Simulation summary

transition-state theory on r2SCAN+rVV10 gives the reaction HfCl4 → HfCl3* + Cl* at a full inhibitor layer of benzoic acid (bound by PhCOOH + OH* → C7H5O2* + H2O; 5.0 per nm²) on amorphous HfO2 with 6.7 OH per nm² (1.19 nm² cell, gas at 10 Pa) (remark: not checked against measurements; a higher saddle may lie on the way; one patch of a glass that a learned potential made; the product can fall back, so it assumes a further step that takes 1 s; with estimated vibrations) a log10(r_net / s⁻¹) per site at 150 °C, competing reactions neglected of -36.8, a log10(r_net / s⁻¹) per site at 250 °C, competing reactions neglected of -32.3 and a log10(r_net / s⁻¹) per site at 350 °C, competing reactions neglected of -29.3. transition-state theory on r2SCAN+rVV10 gives MoO2Cl2 adsorbed on a full inhibitor layer of isopropanol (bound by iPrOH → C3H7O* + ½ H2; 5.0 per nm²), less one molecule per cell, on clean TiN (100) facet (1.78 nm² cell) (remark: not checked against measurements; it binds more strongly between the inhibitors; with estimated vibrations) an Arrhenius desorption activation energy of the intact molecule at 400 °C of 1.95 eV, a log10(ν_des / s⁻¹) for desorption of the intact molecule at 400 °C of 19.1, a log10 of the rate constant for non-dissociative desorption in s⁻¹ at 250 °C of 0.3, a log10 of the rate constant for non-dissociative desorption in s⁻¹ at 400 °C of 4.5 and a log10 of the rate constant for non-dissociative desorption in s⁻¹ at 550 °C of 7.2.